compound & space group & system & theory & remark & result \\
\hline
EuF₃ (europium(III) fluoride) & Pnma & (100)-oriented surface, 9.9-Å-thick slab & GGA-PBEsol & - & mean distance to the nearest neighbour 2.242 Å; distance between the film's outermost nuclei 9.071 Å; shortest distance between two atoms 2.186 Å \\
AlFe₅Ti₄(110) slab & P4/mmm & 4.1-Å-thick slab & r2SCAN meta-GGA & doubtful & mean distance to the nearest neighbour 2.484 Å; distance between the film's outermost nuclei 3.126 Å; shortest distance between two atoms 2.474 Å \\
Sc4Au2AgGa & R-3m & (11-20) surface, 4.7 Å film & r2SCAN meta-GGA & - & mean distance to the nearest neighbour 2.737 Å; distance between the film's outermost nuclei 2.645 Å; shortest distance between two atoms 2.675 Å \\
FeMnBaAs₂(100) slab & I-4m2 & 3.9-Å-thick slab & r2SCAN meta-GGA & - & mean distance to the nearest neighbour 2.576 Å; distance between the film's outermost nuclei 4.782 Å; shortest distance between two atoms 2.334 Å \\
PtVSe₄ & C2/m & 2D slab, thickness 1 layer & r²SCAN+D3(BJ) & - & mean distance to the nearest neighbour 2.449 Å; height between the outermost atoms 3.316 Å; lattice constant a 3.585 Å; lattice constant b 5.893 Å \\
AuRbC₂(110) slab & P4/mmm & 6.3-Å-thick slab & HSE06 hybrid DFT & - & mean distance to the nearest neighbour 1.912 Å; distance between the film's outermost nuclei 3.209 Å; shortest distance between two atoms 1.236 Å \\
MoZr₂Ge₂(100) slab & P4/mbm & 13.6-Å-thick slab & r2SCAN meta-GGA & - & mean distance to the nearest neighbour 2.649 Å; distance between the film's outermost nuclei 12.51 Å; shortest distance between two atoms 2.544 Å \\
Cu₂Hf(11-20) slab & P6/mmm & 12.7-Å-thick slab & r2SCAN meta-GGA & - & mean distance to the nearest neighbour 2.553 Å; distance between the film's outermost nuclei 10.58 Å; shortest distance between two atoms 2.417 Å \\
SnFe₅(10-10) slab & P-3m1 & 3.5-Å-thick slab & r2SCAN meta-GGA & - & mean distance to the nearest neighbour 2.373 Å; distance between the film's outermost nuclei 2.639 Å; shortest distance between two atoms 2.275 Å \\
NaRhF6 & Fm-3m & (001) surface, 12.5 Å film & r2SCAN meta-GGA & - & mean distance to the nearest neighbour 1.905 Å; distance between the film's outermost nuclei 12.08 Å; shortest distance between two atoms 1.817 Å \\
TiNbSi4 & C2/m & (001) surface, 14.3 Å film & r2SCAN meta-GGA & - & mean distance to the nearest neighbour 2.477 Å; distance between the film's outermost nuclei 12.80 Å; shortest distance between two atoms 2.337 Å \\
CrMo₄(110) slab & I4/m & 9.7-Å-thick slab & r2SCAN meta-GGA & - & mean distance to the nearest neighbour 2.549 Å; distance between the film's outermost nuclei 8.273 Å; shortest distance between two atoms 2.415 Å \\
InBiSb₂Te₆ & Pm & 2D slab, thickness 1 layer & r²SCAN+D3(BJ) & - & mean distance to the nearest neighbour 2.994 Å; height between the outermost atoms 7.371 Å; lattice constant a 4.279 Å; lattice constant b 7.406 Å \\
PaCs₂F₇(001) slab & C2/c & 10.4-Å-thick slab & r2SCAN meta-GGA & - & mean distance to the nearest neighbour 2.338 Å; distance between the film's outermost nuclei 10.24 Å; shortest distance between two atoms 2.119 Å \\
Nb₂HfGe(001) slab & Cmcm & 8.1-Å-thick slab & r2SCAN meta-GGA & - & mean distance to the nearest neighbour 2.714 Å; distance between the film's outermost nuclei 6.228 Å; shortest distance between two atoms 2.694 Å \\
Y₄SnC₂Bi(11-20) slab & P-6m2 & 3.6-Å-thick slab & r2SCAN meta-GGA & - & mean distance to the nearest neighbour 2.487 Å; distance between the film's outermost nuclei 1.792 Å; shortest distance between two atoms 2.263 Å \\
IrTi₂Si₂(010) slab & C2/m & 3.9-Å-thick slab & r2SCAN meta-GGA & - & mean distance to the nearest neighbour 2.451 Å; distance between the film's outermost nuclei 2.800 Å; shortest distance between two atoms 2.385 Å \\
RbO₂ (rubidium superoxide) & C2/c & (010)-oriented surface, 4.5-Å-thick slab & r2SCAN meta-GGA & - & mean distance to the nearest neighbour 1.810 Å; distance between the film's outermost nuclei 2.966 Å; shortest distance between two atoms 1.337 Å \\
Cu₄Ni₂Y & - & (101)-oriented film, thickness ≈ 8 Å, indices referred to the ordered cell, Au substituted for the outermost Cu & GGA-PBEsol & - & mean distance to the nearest neighbour 2.430 Å; height between the outermost atoms 6.610 Å; distance from a replaced site to the nearest atom of the rest of the film 2.498 Å \\
Al2GeO5 & Cmcm & (001) surface, 4.7 Å film & HSE06 hybrid DFT & - & mean distance to the nearest neighbour 1.758 Å; distance between the film's outermost nuclei 3.146 Å; shortest distance between two atoms 1.692 Å \\
Pd₃Mo₂(110) slab & I4/mmm & 7.7-Å-thick slab & r2SCAN meta-GGA & - & mean distance to the nearest neighbour 2.621 Å; distance between the film's outermost nuclei 5.899 Å; shortest distance between two atoms 2.542 Å \\
MnSe (manganese selenide) & P6₃/mmc & (11-20)-oriented surface, 5.6-Å-thick slab & GGA-PBEsol & not the ground state & mean distance to the nearest neighbour 2.474 Å; distance between the film's outermost nuclei 3.970 Å; shortest distance between two atoms 2.466 Å \\
SnGeSeTe & R3m & (11-20) surface, 4.2 Å film & r2SCAN meta-GGA & - & mean distance to the nearest neighbour 2.676 Å; distance between the film's outermost nuclei 2.002 Å; shortest distance between two atoms 2.598 Å \\
BaWO₄ (barium tungstate) & P2₁/m & (001)-oriented surface, 14.6-Å-thick slab & HSE06 hybrid DFT & - & mean distance to the nearest neighbour 1.965 Å; distance between the film's outermost nuclei 12.58 Å; shortest distance between two atoms 1.785 Å \\